Relaxed structures from a DFT study of SiH2(NEt2)2 adsorbed on hydroxylated wurtzite ZnO(0001), with 5.6 bridging OH per nm²

They can include metastable forms and reference structures, such as a clean host or a free molecule. Learned potentials proposed many of the starting structures, and made any amorphous part.

A slab (C8H38N2O72SiZn64), relaxed in r2SCAN+rVV10 with the first 72 atoms held:
185
Lattice="12.9027 0 0 -6.4513 11.174 0 0 0 36" pbc="T T F"
H -0.041 1.796 5
H 6.411 1.796 5
H -1.653 4.59 5
H 4.798 4.59 5
H -3.266 7.383 5
H 3.185 7.383 5
H -4.879 10.177 5
H 1.572 10.177 5
O -0.044 1.796 5.964
O 3.194 1.811 5.997
O 6.407 1.796 5.964
O 9.645 1.811 5.997
O -1.657 4.589 5.964
O 1.581 4.605 5.997
O 4.794 4.589 5.964
O 8.033 4.605 5.997
O -3.27 7.383 5.964
O -0.032 7.398 5.997
O 3.182 7.383 5.964
O 6.42 7.398 5.997
O -4.883 10.176 5.964
O -1.645 10.192 5.997
O 1.569 10.176 5.964
O 4.807 10.192 5.997
Zn 4.696 0.817 6.592
Zn 11.148 0.817 6.592
Zn 1.662 0.919 6.626
Zn 8.113 0.919 6.626
Zn 3.083 3.61 6.592
Zn 9.535 3.61 6.592
Zn 0.049 3.712 6.626
Zn 6.5 3.712 6.626
Zn 1.471 6.404 6.592
Zn 7.922 6.404 6.592
Zn -1.564 6.506 6.626
Zn 4.887 6.506 6.626
Zn -0.142 9.197 6.592
Zn 6.309 9.197 6.592
Zn -3.177 9.299 6.626
Zn 3.275 9.299 6.626
O 1.54 0.836 8.559
O 7.992 0.836 8.559
O 4.808 0.884 8.586
O 11.26 0.884 8.586
O -0.073 3.629 8.559
O 6.379 3.629 8.559
O 3.196 3.677 8.586
O 9.647 3.677 8.586
O -1.685 6.423 8.559
O 4.766 6.423 8.559
O 1.583 6.471 8.586
O 8.034 6.471 8.586
O -3.298 9.216 8.559
O 3.153 9.216 8.559
O -0.03 9.264 8.586
O 6.421 9.264 8.586
Zn 3.163 1.796 9.166
Zn 9.615 1.796 9.166
Zn 1.551 4.59 9.166
Zn 8.002 4.59 9.166
Zn -0.062 7.383 9.166
Zn 6.389 7.383 9.166
Zn -1.675 10.177 9.166
Zn 4.776 10.177 9.166
Zn -0.035 1.787 9.272
Zn 6.417 1.787 9.272
Zn -1.647 4.58 9.272
Zn 4.804 4.58 9.272
Zn -3.26 7.374 9.272
Zn 3.191 7.374 9.272
Zn -4.873 10.168 9.272
Zn 1.578 10.168 9.272
O 3.141 1.731 11.107
O 9.607 1.763 11.144
O 1.532 4.571 11.144
O 7.98 4.573 11.117
O 6.36 7.416 11.131
O -1.701 10.092 11.126
O 4.748 10.177 11.111
O -0.035 1.784 11.24
O 6.42 1.842 11.224
O -1.597 4.601 11.231
O 4.815 4.623 11.216
O -0.086 7.337 11.154
O -3.217 7.363 11.218
O 3.155 7.387 11.243
O -4.892 10.164 11.228
O 1.536 10.22 11.238
Zn 4.784 0.807 11.635
Zn 3.166 3.615 11.638
Zn 9.637 3.662 11.664
Zn 8.002 6.465 11.658
Zn 11.228 0.833 11.816
Zn 1.508 6.422 11.811
Zn -0.074 9.192 11.778
Zn 3.18 9.288 11.843
Zn 6.344 9.282 11.813
Zn 1.57 0.842 11.929
Zn 8.015 0.908 11.912
Zn 6.412 3.697 11.896
Zn 4.803 6.485 11.857
Zn -3.303 9.213 11.913
Zn -0.023 3.631 11.954
Zn -1.644 6.438 12.002
O 4.867 0.713 13.549
O 3.249 3.514 13.551
O 9.602 3.679 13.585
O 7.939 6.445 13.571
O -0.045 9.154 13.737
O 6.225 9.305 13.75
O 11.169 0.778 13.758
O 1.524 6.391 13.798
O 3.148 9.294 13.797
O 1.65 0.843 13.895
O 7.974 1.005 13.95
O 0.067 3.613 13.941
O 6.389 3.755 13.92
O 4.808 6.513 13.869
O -3.334 9.192 13.884
O -1.65 6.421 14.004
Zn 3.116 7.414 14.243
Zn 3.329 1.708 14.298
Zn 9.714 1.904 14.334
Zn 1.768 4.502 14.344
Zn 8.083 4.651 14.314
Zn 6.489 7.477 14.299
Zn -1.678 10.084 14.276
Zn 1.512 10.241 14.343
Zn 6.228 1.847 14.367
Zn 4.673 4.602 14.383
Zn -1.74 4.494 14.547
Zn -0.133 1.684 14.574
Zn -3.448 7.255 14.585
Zn -0.031 7.401 14.643
Zn -5.049 10.106 14.586
Zn 4.717 10.199 14.751
O 11.092 2.792 15.686
O 9.281 5.388 15.73
O 7.886 8.19 15.694
O 4.711 1.973 15.796
O 6.421 11.167 15.784
O 3.332 4.628 15.851
H 2.717 7.47 15.991
H 1.375 5.664 16.242
H 4.881 7.665 16.152
O 1.291 9.916 16.236
O -1.247 10.597 16.206
H 5.053 0.402 16.282
H 4.512 2.751 16.333
H -0.268 10.396 16.322
H 3.355 5.363 16.471
H -2.297 8.218 16.47
H 10.006 0.909 16.609
H 10.902 2.852 16.626
H 7.826 8.09 16.647
H 0.029 0.088 16.737
H 9.016 5.427 16.652
H -0.305 5.468 16.697
N 0.443 7.456 16.695
Si 2.069 8.629 16.826
N 3.875 9.392 16.782
C 0.621 6.009 16.949
H 5.889 8.861 16.944
C 4.915 8.363 17
H -2.143 6.618 17.227
C -1.977 7.686 17.373
H 8.644 0.385 17.601
C 9.723 0.521 17.59
C -0.527 8.002 17.673
H -0.404 9.079 17.724
C 4.008 10.398 17.856
H 5.075 10.611 18.004
H -2.622 8.032 18.185
H 10.001 1.265 18.342
H 1.38 4.526 18.294
C 1.066 5.57 18.343
H 3.96 6.912 18.331
H 5.721 6.856 18.303
C 4.859 7.528 18.279
H 2.09 8.497 18.315
H 1.91 6.161 18.702
H -0.269 7.627 18.669
H 3.651 9.982 18.809
H 0.271 5.643 19.085
H 4.891 8.143 19.178

A slab (C8H38N2O72SiZn64), relaxed in r2SCAN+rVV10 with the first 72 atoms held:
185
Lattice="12.9027 0 0 -6.4513 11.174 0 0 0 36" pbc="T T F"
H -0.041 1.796 5
H 6.411 1.796 5
H -1.653 4.59 5
H 4.798 4.59 5
H -3.266 7.383 5
H 3.185 7.383 5
H -4.879 10.177 5
H 1.572 10.177 5
O -0.044 1.796 5.964
O 3.194 1.811 5.997
O 6.407 1.796 5.964
O 9.645 1.811 5.997
O -1.657 4.589 5.964
O 1.581 4.605 5.997
O 4.794 4.589 5.964
O 8.033 4.605 5.997
O -3.27 7.383 5.964
O -0.032 7.398 5.997
O 3.182 7.383 5.964
O 6.42 7.398 5.997
O -4.883 10.176 5.964
O -1.645 10.192 5.997
O 1.569 10.176 5.964
O 4.807 10.192 5.997
Zn 4.696 0.817 6.592
Zn 11.148 0.817 6.592
Zn 1.662 0.919 6.626
Zn 8.113 0.919 6.626
Zn 3.083 3.61 6.592
Zn 9.535 3.61 6.592
Zn 0.049 3.712 6.626
Zn 6.5 3.712 6.626
Zn 1.471 6.404 6.592
Zn 7.922 6.404 6.592
Zn -1.564 6.506 6.626
Zn 4.887 6.506 6.626
Zn -0.142 9.197 6.592
Zn 6.309 9.197 6.592
Zn -3.177 9.299 6.626
Zn 3.275 9.299 6.626
O 1.54 0.836 8.559
O 7.992 0.836 8.559
O 4.808 0.884 8.586
O 11.26 0.884 8.586
O -0.073 3.629 8.559
O 6.379 3.629 8.559
O 3.196 3.677 8.586
O 9.647 3.677 8.586
O -1.685 6.423 8.559
O 4.766 6.423 8.559
O 1.583 6.471 8.586
O 8.034 6.471 8.586
O -3.298 9.216 8.559
O 3.153 9.216 8.559
O -0.03 9.264 8.586
O 6.421 9.264 8.586
Zn 3.163 1.796 9.166
Zn 9.615 1.796 9.166
Zn 1.551 4.59 9.166
Zn 8.002 4.59 9.166
Zn -0.062 7.383 9.166
Zn 6.389 7.383 9.166
Zn -1.675 10.177 9.166
Zn 4.776 10.177 9.166
Zn -0.035 1.787 9.272
Zn 6.417 1.787 9.272
Zn -1.647 4.58 9.272
Zn 4.804 4.58 9.272
Zn -3.26 7.374 9.272
Zn 3.191 7.374 9.272
Zn -4.873 10.168 9.272
Zn 1.578 10.168 9.272
O 3.124 1.738 11.11
O 9.572 1.778 11.118
O 1.529 4.59 11.144
O 7.945 4.558 11.129
O 6.353 7.376 11.116
O -1.689 10.098 11.144
O 4.735 10.174 11.117
O 0.003 1.808 11.223
O 6.416 1.827 11.221
O -1.616 4.579 11.229
O 4.825 4.609 11.226
O -0.085 7.325 11.153
O -3.237 7.369 11.226
O -4.848 10.173 11.226
O 1.541 10.197 11.237
O 3.17 7.412 11.252
Zn 4.774 0.828 11.648
Zn 3.163 3.623 11.643
Zn 11.228 0.886 11.673
Zn 9.605 3.663 11.677
Zn 7.992 6.442 11.676
Zn 6.378 9.256 11.681
Zn 1.532 6.439 11.817
Zn -0.064 9.18 11.783
Zn 8.005 0.885 11.926
Zn 4.791 6.467 11.884
Zn -3.277 9.211 11.947
Zn 3.162 9.293 11.899
Zn 1.572 0.843 11.953
Zn -0.018 3.649 11.958
Zn 6.396 3.653 11.966
Zn -1.655 6.424 11.964
O 4.769 0.782 13.563
O 11.202 0.914 13.593
O 3.21 3.55 13.553
O 9.553 3.68 13.601
O 7.927 6.442 13.595
O 6.318 9.264 13.603
O 1.57 6.437 13.8
O -0.058 9.088 13.75
O 1.581 0.819 13.946
O 8.02 0.942 13.907
O 4.799 6.503 13.889
O 3.154 9.383 13.9
O 0.047 3.648 13.952
O 6.37 3.671 14.008
O -1.683 6.373 13.952
O -3.266 9.195 13.953
Zn -1.604 10.167 14.242
Zn 3.239 1.754 14.337
Zn 9.673 1.872 14.303
Zn 8.044 4.646 14.348
Zn 6.451 7.463 14.31
Zn 4.837 10.291 14.322
Zn 1.758 4.561 14.366
Zn 4.655 4.578 14.436
Zn 3.15 7.485 14.365
Zn -1.784 4.457 14.523
Zn 1.379 10.224 14.523
Zn -0.169 1.714 14.56
Zn 6.186 1.742 14.58
Zn -3.445 7.25 14.564
Zn -0.043 7.275 14.573
Zn -5.044 10.07 14.567
O 6.219 0.013 15.681
O 11.022 2.686 15.673
O 9.301 5.459 15.741
O 7.765 8.257 15.698
O 6.168 11.062 15.701
O 4.385 2.326 15.86
O 3.22 4.851 15.872
H 1.459 9.083 15.969
H 0.221 4.653 16.128
H 3.395 4.013 16.333
O 2.896 7.319 16.35
H -0.864 9.31 16.314
H 3.041 6.328 16.464
H -2.076 8.033 16.452
H 2.478 10.725 16.527
H 4.492 1.668 16.553
H 10.882 2.737 16.623
H 7.579 8.258 16.641
H 5.994 11.049 16.646
H -0.069 11.113 16.627
H 9.043 5.519 16.665
N -0.073 7.423 16.697
C -1.145 8.431 16.889
C 0.317 4.971 17.172
H -1.546 6.022 17.194
Si 1.65 8.105 17.206
H 1.373 5.111 17.395
C -0.495 6.212 17.447
H 8.857 1.71 17.541
C 2.643 10.738 17.609
H 3.74 10.748 17.728
H -0.054 4.144 17.784
H 7.444 0.864 18.182
C 8.537 0.872 18.167
N 2.066 9.528 18.165
C -1.436 8.868 18.322
H -2.161 9.687 18.298
H 1.67 7.191 18.41
H -0.448 6.421 18.521
H -0.531 9.233 18.812
H -1.864 8.07 18.928
H 8.877 1.067 19.186
H 4.124 8.282 19.505
C 2.279 9.397 19.605
H 4.369 10.018 19.736
H 1.686 8.549 19.953
C 3.734 9.171 20.005
H 1.886 10.282 20.12
H 3.819 9.027 21.084

A slab (H16O72Zn64), relaxed in r2SCAN+rVV10 with the first 72 atoms held:
152
Lattice="12.9027 0 0 -6.4513 11.174 0 0 0 29" pbc="T T F"
H -0.041 1.796 5
H 6.411 1.796 5
H -1.653 4.59 5
H 4.798 4.59 5
H -3.266 7.383 5
H 3.185 7.383 5
H -4.879 10.177 5
H 1.572 10.177 5
O -0.044 1.796 5.964
O 3.194 1.811 5.997
O 6.407 1.796 5.964
O 9.645 1.811 5.997
O -1.657 4.589 5.964
O 1.581 4.605 5.997
O 4.794 4.589 5.964
O 8.033 4.605 5.997
O -3.27 7.383 5.964
O -0.032 7.398 5.997
O 3.182 7.383 5.964
O 6.42 7.398 5.997
O -4.883 10.176 5.964
O -1.645 10.192 5.997
O 1.569 10.176 5.964
O 4.807 10.192 5.997
Zn 4.696 0.817 6.592
Zn 11.148 0.817 6.592
Zn 1.662 0.919 6.626
Zn 8.113 0.919 6.626
Zn 3.083 3.61 6.592
Zn 9.535 3.61 6.592
Zn 0.049 3.712 6.626
Zn 6.5 3.712 6.626
Zn 1.471 6.404 6.592
Zn 7.922 6.404 6.592
Zn -1.564 6.506 6.626
Zn 4.887 6.506 6.626
Zn -0.142 9.197 6.592
Zn 6.309 9.197 6.592
Zn -3.177 9.299 6.626
Zn 3.275 9.299 6.626
O 1.54 0.836 8.559
O 7.992 0.836 8.559
O 4.808 0.884 8.586
O 11.26 0.884 8.586
O -0.073 3.629 8.559
O 6.379 3.629 8.559
O 3.196 3.677 8.586
O 9.647 3.677 8.586
O -1.685 6.423 8.559
O 4.766 6.423 8.559
O 1.583 6.471 8.586
O 8.034 6.471 8.586
O -3.298 9.216 8.559
O 3.153 9.216 8.559
O -0.03 9.264 8.586
O 6.421 9.264 8.586
Zn 3.163 1.796 9.166
Zn 9.615 1.796 9.166
Zn 1.551 4.59 9.166
Zn 8.002 4.59 9.166
Zn -0.062 7.383 9.166
Zn 6.389 7.383 9.166
Zn -1.675 10.177 9.166
Zn 4.776 10.177 9.166
Zn -0.035 1.787 9.272
Zn 6.417 1.787 9.272
Zn -1.647 4.58 9.272
Zn 4.804 4.58 9.272
Zn -3.26 7.374 9.272
Zn 3.191 7.374 9.272
Zn -4.873 10.168 9.272
Zn 1.578 10.168 9.272
O 3.15 1.707 11.12
O 9.545 1.812 11.123
O 1.537 4.5 11.119
O 7.932 4.606 11.123
O -0.076 7.294 11.12
O 6.319 7.399 11.123
O -1.688 10.087 11.12
O 4.706 10.193 11.123
O 0.012 1.752 11.233
O 6.392 1.867 11.237
O -1.601 4.546 11.233
O 4.779 4.66 11.237
O -3.213 7.34 11.233
O 3.166 7.454 11.237
O -4.826 10.133 11.233
O 1.554 10.247 11.237
Zn 4.789 0.793 11.689
Zn 11.195 0.901 11.686
Zn 3.176 3.586 11.689
Zn 9.582 3.695 11.686
Zn 1.563 6.38 11.689
Zn 7.969 6.489 11.685
Zn -0.049 9.174 11.689
Zn 6.356 9.282 11.685
Zn 7.984 0.929 11.939
Zn 6.372 3.722 11.939
Zn 4.759 6.516 11.939
Zn 3.146 9.309 11.939
Zn 1.602 0.805 11.954
Zn -0.011 3.599 11.954
Zn -1.624 6.393 11.954
Zn -3.236 9.186 11.954
O 4.867 0.639 13.601
O 11.109 1.003 13.603
O 3.254 3.433 13.601
O 9.496 3.797 13.602
O 1.64 6.226 13.601
O 7.883 6.59 13.602
O 0.028 9.02 13.601
O 6.27 9.384 13.602
O 1.656 0.73 13.967
O 7.938 1.027 13.971
O 0.043 3.524 13.967
O 6.325 3.82 13.971
O -1.57 6.317 13.967
O 4.712 6.614 13.971
O -3.183 9.111 13.967
O 3.1 9.407 13.971
Zn 3.349 1.641 14.386
Zn 6.183 1.869 14.435
Zn 9.615 1.99 14.359
Zn 1.736 4.434 14.386
Zn 4.57 4.662 14.435
Zn 8.002 4.783 14.359
Zn 0.122 7.228 14.386
Zn 2.956 7.456 14.435
Zn 6.389 7.577 14.358
Zn -1.49 10.021 14.386
Zn 1.344 10.249 14.435
Zn 4.777 10.37 14.359
Zn -0.115 1.609 14.501
Zn -1.728 4.403 14.501
Zn -3.341 7.197 14.501
Zn -4.954 9.99 14.502
O 12.413 0.054 15.779
O 4.726 1.94 15.84
O 10.798 2.849 15.78
O 3.113 4.734 15.84
O 9.184 5.643 15.78
O 1.499 7.528 15.84
O 7.573 8.435 15.78
O -0.112 10.321 15.84
H 4.551 2.707 16.396
H 2.938 5.501 16.396
H 1.323 8.296 16.394
H -0.288 11.089 16.394
H 11.992 0.396 16.574
H 10.375 3.193 16.573
H 8.76 5.987 16.572
H 7.15 8.778 16.573
